{"compound": "amorphous Na2Si2O5", "system": "reaction Si-O + H2O → Si-OH + H-O of one molecule with one Si-O bond, at one 1.56 Å bond picked as typical, with the attacked Si bonded to 4 O, and the leaving O to 1 Si and 3 Na at angles of 112°, 113° and 144° to the bond", "method": "PBE0-D3(BJ) on r2SCAN+rVV10 geometries", "remark": "a learned potential made the glass; the attacked bond doesn't fully break", "calculated zone-centre energy gap of the cell at the reaction's saddle point [eV]": 6.05, "calculated Γ-point band gap of the product supercell [eV]": 6.09}
{"compound": "amorphous Si36N22C28H54 (SiCN:H, [H] = 39 at.%)", "system": "reaction Si-C + CH3OH → Si-OCH3 + H-C of one molecule with one Si-C bond, at one 1.92 Å bond picked for a low transition state, with the attacked Si bonded to 2 N and 2 C, and the leaving C to 1 H and 3 Si at angles of 93°, 102° and 146° to the bond", "method": "PBE0-D3(BJ) on r2SCAN+rVV10 geometries", "remark": "the glass is a bond-switching model", "calculated HOMO–LUMO gap at Γ of the initial molecule-free cell [eV]": 5.49, "calculated reactant-state energy gap of the cell at the Gamma point (molecule alongside) [eV]": 5.57, "calculated zone-centre energy gap of the cell at the reaction's saddle point [eV]": 5.51, "calculated Γ-point band gap of the product supercell [eV]": 5.54}
{"compound": "amorphous Zn2SiO4", "system": "reaction Si-O + H2O → Si-OH + H-O of one molecule with one Si-O bond, at one 1.59 Å bond picked for a low product, with the attacked Si bonded to 4 O, and the leaving O to 1 Si and 1 Zn at an angle of 145° to the bond", "method": "PBE0-D3(BJ) on r2SCAN+rVV10 geometries", "remark": "a learned potential made the glass; the molecule splits at another bond first", "calculated Γ-point band gap of the product supercell [eV]": 4.85}
{"compound": "Al2SiO5 in non-crystalline form", "system": "reaction Al-O + HF → Al-F + H-O of one molecule with one Al-O bond, at one 1.75 Å bond picked as typical, with the attacked Al bonded to 4 O, and the leaving O to 3 Al at angles of 93° and 146° to the bond", "method": "PBE0-D3(BJ) on r2SCAN+rVV10 geometries", "remark": "a learned potential made the glass", "calculated HOMO–LUMO gap at Γ of the initial molecule-free cell [eV]": 6.51, "calculated reactant-state energy gap of the cell at the Gamma point (molecule alongside) [eV]": 6.57, "calculated Γ-point band gap of the product supercell [eV]": 6.59}
{"compound": "organosilicate glass (SiCOH) with one methyl group to three Si (modelled as Si30C10O55H30)", "system": "reaction Si-O + HF → Si-F + H-O of one molecule with one Si-O bond, at one 1.63 Å bond picked for a low product, with the attacked Si bonded to 3 O and 1 C, and the leaving O to 2 Si at an angle of 151° to the bond", "method": "PBE0-D3(BJ) on r2SCAN+rVV10 geometries", "remark": "the glass is a bond-switching model", "calculated HOMO–LUMO gap at Γ of the initial molecule-free cell [eV]": 8.00, "calculated reactant-state energy gap of the cell at the Gamma point (molecule alongside) [eV]": 7.91, "calculated zone-centre energy gap of the cell at the reaction's saddle point [eV]": 7.86, "calculated Γ-point band gap of the product supercell [eV]": 8.00}
{"compound": "amorphous SiC:H dielectric whose H atomic fraction is 42% (represented by Si40C44H60)", "system": "reaction Si-H + H2O → Si-OH + H2 of one molecule with one Si-H bond, at one 1.49 Å bond picked for a low product, with the attacked Si bonded to 1 H and 3 C, and the leaving H to 1 Si", "method": "PBE0-D3(BJ) on r2SCAN+rVV10 geometries", "remark": "the glass is a bond-switching model", "calculated HOMO–LUMO gap at Γ of the initial molecule-free cell [eV]": 4.32, "calculated reactant-state energy gap of the cell at the Gamma point (molecule alongside) [eV]": 4.32, "calculated zone-centre energy gap of the cell at the reaction's saddle point [eV]": 4.28, "calculated Γ-point band gap of the product supercell [eV]": 4.33}
{"compound": "H-containing amorphous SiBCN (8 at.% H, simulated as Si28B24N54C8H10)", "system": "reaction Si-C + HF → Si-F + H-C of one molecule with one Si-C bond, at one 2.01 Å bond picked as typical, with the attacked Si bonded to 2 N and 2 C, and the leaving C to 4 Si at angles of 91°, 115° and 117° to the bond", "method": "PBE0-D3(BJ) on r2SCAN+rVV10 geometries", "remark": "the glass is a bond-switching model; this glass's gap and easiest reactions may be those of defects", "calculated HOMO–LUMO gap at Γ of the initial molecule-free cell [eV]": 3.82}
{"compound": "organosilicate glass (SiCOH) with CH3/Si = 1 (Si22C22O33H66 model)", "system": "reaction Si-CH3 + NH3 → Si-NH2 + CH4 of one molecule with one Si-CH3 bond, at one 1.83 Å bond picked as typical, with the attacked Si bonded to 3 O and 1 C, and the leaving C to 3 H and 1 Si at angles of 110°, 111° and 111° to the bond", "method": "PBE0-D3(BJ) on r2SCAN+rVV10 geometries", "remark": "the glass is a bond-switching model", "calculated HOMO–LUMO gap at Γ of the initial molecule-free cell [eV]": 7.66}
{"compound": "Si44N62H26 model of a-SiN:H with 20% hydrogen content", "system": "reaction Si-H + H2S → Si-SH + H2 of one molecule with one Si-H bond, at one 1.48 Å bond picked for a low transition state, with the attacked Si bonded to 1 H and 3 N, and the leaving H to 1 Si", "method": "PBE0-D3(BJ) on r2SCAN+rVV10 geometries", "remark": "the glass is a bond-switching model", "calculated HOMO–LUMO gap at Γ of the initial molecule-free cell [eV]": 5.73, "calculated reactant-state energy gap of the cell at the Gamma point (molecule alongside) [eV]": 5.92, "calculated zone-centre energy gap of the cell at the reaction's saddle point [eV]": 5.35, "calculated Γ-point band gap of the product supercell [eV]": 5.80}
{"compound": "P-doped silica glass (PSG, atomic P/Si = 1/8, Si32P4O74 supercell)", "system": "reaction Si-O + NH3 → Si-NH2 + H-O of one molecule with one Si-O bond, at one 1.63 Å bond picked for a low transition state and for a low product, with the attacked Si bonded to 4 O, and the leaving O to 1 P and 1 Si at an angle of 155° to the bond", "method": "r2SCAN+rVV10", "remark": "the glass is a bond-switching model; a higher saddle may lie on the way", "calculated zone-centre energy gap of the cell at the reaction's saddle point [eV]": 5.46}
{"compound": "amorphous InGaZnO4", "system": "reaction Zn-O + HF → Zn-F + H-O of one molecule with one Zn-O bond, at one 2.08 Å bond picked as typical, with the attacked Zn bonded to 5 O, and the leaving O to 3 Zn and 1 In at angles of 86°, 110° and 116° to the bond", "method": "PBE0-D3(BJ) on r2SCAN+rVV10 geometries", "remark": "a learned potential made the glass; the molecule falls apart with no barrier", "calculated Γ-point band gap of the product supercell [eV]": 3.38}
{"compound": "HfO2 in non-crystalline form", "system": "reaction Hf-O + HBr → Hf-Br + H-O of one molecule with one Hf-O bond, at one 2.21 Å bond picked as typical, with the attacked Hf bonded to 6 O, and the leaving O to 4 Hf at angles of 92°, 97° and 121° to the bond", "method": "PBE0-D3(BJ) on r2SCAN+rVV10 geometries", "remark": "a learned potential made the glass; the molecule falls apart with no barrier", "calculated Γ-point band gap of the product supercell [eV]": 5.90}
{"compound": "As2Se3 in non-crystalline form", "system": "reaction As-As + H2O → As-OH + H-As of one molecule with one As-As bond, at one 2.52 Å bond picked for a low transition state, with the attacked As bonded to 2 Se and 1 As, and the leaving As to 2 Se and 1 As at angles of 86° and 96° to the bond", "method": "PBE0-D3(BJ) on r2SCAN+rVV10 geometries", "remark": "a learned potential made the glass; the highest of 2 saddles", "calculated zone-centre energy gap of the cell at the reaction's saddle point [eV]": 2.32}
{"compound": "BPSG (Si28B6P4O75 model, Si:B:P = 14:3:2)", "system": "reaction Si-O + HF → Si-F + H-O of one molecule with one Si-O bond, at one 1.62 Å bond picked as typical, with the attacked Si bonded to 4 O, and the leaving O to 2 Si at an angle of 143° to the bond", "method": "PBE0-D3(BJ) on r2SCAN+rVV10 geometries", "remark": "the glass is a bond-switching model; the highest of 2 saddles", "calculated zone-centre energy gap of the cell at the reaction's saddle point [eV]": 7.73}
{"compound": "MgSiO3 in non-crystalline form", "system": "reaction Mg-O + H2O → Mg-OH + H-O of one molecule with one Mg-O bond, at one 1.97 Å bond picked for a low transition state and for a low product, with the attacked Mg bonded to 4 O, and the leaving O to 1 Si and 2 Mg at angles of 91° and 141° to the bond", "method": "PBE0-D3(BJ) on r2SCAN+rVV10 geometries", "remark": "a learned potential made the glass; the attacked bond doesn't fully break", "calculated Γ-point band gap of the product supercell [eV]": 6.66}
{"compound": "OSG (SiCOH) with two methyl groups per three Si atoms (modeled as Si27C18O45H54)", "system": "reaction Si-O + HCl → Si-Cl + H-O of one molecule with one Si-O bond, at one 1.62 Å bond picked as typical, with the attacked Si bonded to 4 O, and the leaving O to 2 Si at an angle of 139° to the bond", "method": "PBE0-D3(BJ) on r2SCAN+rVV10 geometries", "remark": "the glass is a bond-switching model", "calculated HOMO–LUMO gap at Γ of the initial molecule-free cell [eV]": 7.97, "calculated reactant-state energy gap of the cell at the Gamma point (molecule alongside) [eV]": 8.00, "calculated zone-centre energy gap of the cell at the reaction's saddle point [eV]": 7.23, "calculated Γ-point band gap of the product supercell [eV]": 7.94}
{"compound": "Si3N4 in non-crystalline form", "system": "reaction Si-N + H2S → Si-SH + H-N of one molecule with one Si-N bond, at one 1.78 Å bond picked for a low transition state, with the attacked Si bonded to 4 N, and the leaving N to 3 Si at angles of 116° and 125° to the bond", "method": "PBE0-D3(BJ) on r2SCAN+rVV10 geometries", "remark": "a learned potential made the glass", "calculated HOMO–LUMO gap at Γ of the initial molecule-free cell [eV]": 4.89}
{"compound": "organosilicate glass (SiCOH) with 25% of the bridging O atoms replaced by CH2 (Si32C16O48H32 supercell)", "system": "reaction Si-C + NH3 → Si-NH2 + H-C of one molecule with one Si-C bond, at one 1.87 Å bond picked as typical, with the attacked Si bonded to 2 O and 2 C, and the leaving C to 2 H and 2 Si at angles of 108°, 108° and 120° to the bond", "method": "PBE0-D3(BJ) on r2SCAN+rVV10 geometries", "remark": "the glass is a bond-switching model", "calculated HOMO–LUMO gap at Γ of the initial molecule-free cell [eV]": 7.01, "calculated reactant-state energy gap of the cell at the Gamma point (molecule alongside) [eV]": 7.05, "calculated zone-centre energy gap of the cell at the reaction's saddle point [eV]": 5.24, "calculated Γ-point band gap of the product supercell [eV]": 6.95}
{"compound": "amorphous fluorinated silicon oxide (SiOF) with 7 at.% fluorine (simulation cell Si36F8O68)", "system": "reaction Si-F + HF → Si-F + HF of one molecule with one Si-F bond, at one 1.58 Å bond picked as typical, with the attacked Si bonded to F at 1.58, O at 1.60, O at 1.60 and O at 1.61 Å, and the leaving F to 1 Si", "method": "PBE0-D3(BJ) on r2SCAN+rVV10 geometries", "remark": "the glass is a bond-switching model", "calculated HOMO–LUMO gap at Γ of the initial molecule-free cell [eV]": 8.46, "calculated reactant-state energy gap of the cell at the Gamma point (molecule alongside) [eV]": 8.45, "calculated zone-centre energy gap of the cell at the reaction's saddle point [eV]": 8.41, "calculated Γ-point band gap of the product supercell [eV]": 8.46}
{"compound": "ZrSiO4 in non-crystalline form", "system": "reaction Si-O + H2O → Si-OH + H-O of one molecule with one Si-O bond, at one 1.62 Å bond picked for a low product, with the attacked Si bonded to 4 O, and the leaving O to 1 Si and 2 Zr at angles of 90° and 171° to the bond", "method": "PBE0-D3(BJ) on r2SCAN+rVV10 geometries", "remark": "a learned potential made the glass; the attacked bond doesn't fully break; a higher saddle may lie on the way", "calculated zone-centre energy gap of the cell at the reaction's saddle point [eV]": 6.24}
{"compound": "Si2N2O in non-crystalline form", "system": "reaction Si-N + H2O → Si-OH + H-N of one molecule with one Si-N bond, at one 1.75 Å bond picked as typical, with the attacked Si bonded to 1 O and 3 N, and the leaving N to 3 Si at angles of 87° and 134° to the bond", "method": "PBE0-D3(BJ) on r2SCAN+rVV10 geometries", "remark": "a learned potential made the glass; the attacked bond doesn't fully break", "calculated zone-centre energy gap of the cell at the reaction's saddle point [eV]": 5.83, "calculated Γ-point band gap of the product supercell [eV]": 5.85}
{"compound": "CaMgSi2O6 in non-crystalline form", "system": "reaction Mg-O + H2O → Mg-OH + H-O of one molecule with one Mg-O bond, at one 2.02 Å bond picked for a low transition state and for a low product, with the attacked Mg bonded to 5 O, and the leaving O to 1 Si, 1 Mg and 1 Ca at angles of 88° and 118° to the bond", "method": "PBE0-D3(BJ) on r2SCAN+rVV10 geometries", "remark": "a learned potential made the glass", "calculated HOMO–LUMO gap at Γ of the initial molecule-free cell [eV]": 6.69, "calculated reactant-state energy gap of the cell at the Gamma point (molecule alongside) [eV]": 6.59}
{"compound": "Zr2Al2O7 in non-crystalline form", "system": "reaction Zr-O + H2O → Zr-OH + H-O of one molecule with one Zr-O bond, at one 1.97 Å bond picked for a low product, with the attacked Zr bonded to 6 O, and the leaving O to 3 Zr at angles of 104° and 146° to the bond", "method": "r2SCAN+rVV10", "remark": "a learned potential made the glass; the molecule splits at another bond first; the attacked bond doesn't fully break", "calculated Γ-point band gap of the product supercell [eV]": 4.29}
{"compound": "x = 1.5 composition of a-SiOₓ modeled by Si44O66", "system": "reaction Si-O + HF → Si-F + H-O of one molecule with one Si-O bond, at one 1.66 Å bond picked for a low transition state, with the attacked Si bonded to 3 O and 1 Si, and the leaving O to 2 Si at an angle of 121° to the bond", "method": "PBE0-D3(BJ) on r2SCAN+rVV10 geometries", "remark": "the glass is a bond-switching model", "calculated HOMO–LUMO gap at Γ of the initial molecule-free cell [eV]": 4.65, "calculated reactant-state energy gap of the cell at the Gamma point (molecule alongside) [eV]": 4.66, "calculated Γ-point band gap of the product supercell [eV]": 4.58}
{"compound": "hydrogenated amorphous silicon, with 10% H (modelled as H12Si108)", "system": "reaction Si-Si + H2O → Si-OH + H-Si of one molecule with one Si-Si bond, at one 2.37 Å bond picked as typical, with the attacked Si bonded to 4 Si, and the leaving Si to 4 Si at angles of 90°, 96° and 116° to the bond", "method": "PBE0-D3(BJ) on r2SCAN+rVV10 geometries", "remark": "a learned potential made the glass", "calculated HOMO–LUMO gap at Γ of the initial molecule-free cell [eV]": 2.33, "calculated reactant-state energy gap of the cell at the Gamma point (molecule alongside) [eV]": 2.31, "calculated Γ-point band gap of the product supercell [eV]": 2.33}
{"compound": "amorphous SiOₓ with x = 1.75 (modelled as Si40O70)", "system": "reaction Si-Si + H2O → Si-OH + H-Si of one molecule with one Si-Si bond, at one 2.35 Å bond picked for a low product and as typical, with the attacked Si bonded to 3 O and 1 Si, and the leaving Si to 3 O and 1 Si at angles of 102°, 103° and 132° to the bond", "method": "PBE0-D3(BJ) on r2SCAN+rVV10 geometries", "remark": "the glass is a bond-switching model", "calculated HOMO–LUMO gap at Γ of the initial molecule-free cell [eV]": 6.37, "calculated reactant-state energy gap of the cell at the Gamma point (molecule alongside) [eV]": 6.37, "calculated zone-centre energy gap of the cell at the reaction's saddle point [eV]": 6.42, "calculated Γ-point band gap of the product supercell [eV]": 6.44}
{"compound": "amorphous SiO2 with one OH group to six Si (modelled as Si36O75H6)", "system": "reaction Si-O + HCl → Si-Cl + H-O of one molecule with one Si-O bond, at one 1.64 Å bond picked for a low transition state, with the attacked Si bonded to 4 O, and the leaving O to 2 Si at an angle of 125° to the bond", "method": "PBE0-D3(BJ) on r2SCAN+rVV10 geometries", "remark": "the glass is a bond-switching model; the highest of 2 saddles; a higher saddle may lie on the way", "calculated zone-centre energy gap of the cell at the reaction's saddle point [eV]": 7.02}
{"compound": "amorphous SiO2", "system": "reaction Si-O + H2 → Si-H + H-O of one molecule with one Si-O bond, at one 1.62 Å bond picked for a low transition state, with the attacked Si bonded to 4 O, and the leaving O to 2 Si at an angle of 132° to the bond", "method": "PBE0-D3(BJ) on r2SCAN+rVV10 geometries", "remark": "a learned potential made the glass", "calculated HOMO–LUMO gap at Γ of the initial molecule-free cell [eV]": 8.30, "calculated reactant-state energy gap of the cell at the Gamma point (molecule alongside) [eV]": 8.36, "calculated zone-centre energy gap of the cell at the reaction's saddle point [eV]": 7.96, "calculated Γ-point band gap of the product supercell [eV]": 8.20}
{"compound": "amorphous Si46N32C26H28 (SiCN:H, [H] = 21 at.%)", "system": "reaction Si-H + H2O → Si-OH + H2 of one molecule with one Si-H bond, at one 1.46 Å bond picked as typical, with the attacked Si bonded to 1 H and 3 N, and the leaving H to 1 Si", "method": "PBE0-D3(BJ) on r2SCAN+rVV10 geometries", "remark": "the glass is a bond-switching model; this glass's gap and easiest reactions may be those of defects", "calculated HOMO–LUMO gap at Γ of the initial molecule-free cell [eV]": 4.64, "calculated reactant-state energy gap of the cell at the Gamma point (molecule alongside) [eV]": 4.71, "calculated zone-centre energy gap of the cell at the reaction's saddle point [eV]": 4.65, "calculated Γ-point band gap of the product supercell [eV]": 4.60}
{"compound": "silicon-rich hydrogenated amorphous silicon nitride (SiN:H) with 13% H (modelled as Si52N56H16)", "system": "reaction Si-Si + H2O → Si-OH + H-Si of one molecule with one Si-Si bond, at one 2.26 Å bond picked for a low transition state, with the attacked Si bonded to 3 N and 1 Si, and the leaving Si to 3 N and 1 Si at angles of 96°, 109° and 122° to the bond", "method": "PBE0-D3(BJ) on r2SCAN+rVV10 geometries", "remark": "the glass is a bond-switching model; the highest of 2 saddles", "calculated zone-centre energy gap of the cell at the reaction's saddle point [eV]": 3.88}
{"compound": "amorphous SiOC (9 at.% C, no H, modeled as Si42C10O64)", "system": "reaction Si-O + H2O → Si-OH + H-O of one molecule with one Si-O bond, at one 1.63 Å bond picked as typical, with the attacked Si bonded to 4 O, and the leaving O to 2 Si at an angle of 134° to the bond", "method": "PBE0-D3(BJ) on r2SCAN+rVV10 geometries", "remark": "the glass is a bond-switching model", "calculated HOMO–LUMO gap at Γ of the initial molecule-free cell [eV]": 7.16, "calculated reactant-state energy gap of the cell at the Gamma point (molecule alongside) [eV]": 7.17}
{"compound": "Al2O3 in non-crystalline form", "system": "reaction Al-O + HBr → Al-Br + H-O of one molecule with one Al-O bond, at one 1.72 Å bond picked for a low product, with the attacked Al bonded to 4 O, and the leaving O to 3 Al at angles of 127° and 148° to the bond", "method": "PBE0-D3(BJ) on r2SCAN+rVV10 geometries", "remark": "a learned potential made the glass", "calculated HOMO–LUMO gap at Γ of the initial molecule-free cell [eV]": 6.23}